Computed values

DFT-r2SCAN gives CaMgSn (#62) an elastic constant C44 of 40.7 GPa, an elastic constant C55 of 33.0 GPa and an elastic constant C66 of 33.2 GPa.

DFT-r2SCAN gives Mg₃Pd₄In (#139) an elastic constant C11 of 179 GPa, an elastic constant C12 of 49.2 GPa, an elastic constant C13 of 107 GPa, an elastic constant C33 of 125 GPa, an elastic constant C44 of 65.4 GPa and an elastic constant C66 of 6.5 GPa.

DFT-r2SCAN predicts that CuNiSe₄ (#12) (remark: elastically unstable) has an elastic constant C44 of -5.2 GPa, an elastic constant C55 of 27.7 GPa, an elastic constant C66 of 38.5 GPa, an elastic constant C15 of -4.3 GPa, an elastic constant C25 of -2.7 GPa and an elastic constant C35 of -17.3 GPa.

DFT-r2SCAN predicts that Mg5Ag5Zn2 (R-3m) has an elastic constant C11 of 122 GPa, an elastic constant C12 of 59.4 GPa, an elastic constant C13 of 34.4 GPa, an elastic constant C33 of 133 GPa, an elastic constant C44 of 17.4 GPa and an elastic constant C14 of 9.3 GPa.

r2SCAN+U predicts that Bi₂MnTiO₆ (#146) has an elastic constant C15 of -9.4 GPa.

DFT-r2SCAN predicts that Zr6SiAs2 (P-62m) has an elastic constant C11 of 234 GPa, an elastic constant C12 of 97.8 GPa, an elastic constant C13 of 80.2 GPa, an elastic constant C33 of 219 GPa and an elastic constant C44 of 83.6 GPa.

DFT-r2SCAN gives Rb₂Rh(NO₃)₅·H₂O (#2) an elastic constant C11 of 27.4 GPa, an elastic constant C12 of 10.3 GPa, an elastic constant C13 of 10.3 GPa, an elastic constant C22 of 23.9 GPa, an elastic constant C23 of 13.5 GPa and an elastic constant C33 of 21.1 GPa.

DFT-r2SCAN predicts that ScNi4Ge2 (P42/mnm) has an elastic constant C11 of 200 GPa, an elastic constant C12 of 137 GPa, an elastic constant C13 of 143 GPa, an elastic constant C33 of 261 GPa, an elastic constant C44 of 80.8 GPa and an elastic constant C66 of 85.2 GPa.